DFT results

With HSE06+D3, we obtain for a 2D slab of Sn₃ZnO₄ (space group Amm2) (3 layers) a mean nearest-neighbour distance of 2.092 Å, a distance between the outermost atomic planes of 12.12 Å and an average interlayer distance d of 4.907 Å. Calculations on a (100)-oriented surface of CuSn₂GaO₄ (space group C2/m) (5.6 Å film) with HSE yield a mean nearest-neighbour distance of 1.939 Å, a slab thickness d between the centres of the outermost atoms of 5.053 Å and a shortest interatomic distance d_min of 1.856 Å. Calculations on a (100)-oriented surface of LaNiGe₃ (space group I4mm) (6.6 Å film) with r²SCAN yield a mean nearest-neighbour distance of 2.505 Å, a slab thickness d between the centres of the outermost atoms of 4.559 Å and a shortest interatomic distance d_min of 2.248 Å. With r²SCAN, we obtain for the (10-11) surface of MgAg3Ga3 (space group R-3) (12.2 Å film) a mean nearest-neighbour distance of 2.596 Å, a slab thickness d between the centres of the outermost atoms of 11.04 Å and a shortest interatomic distance d_min of 2.549 Å.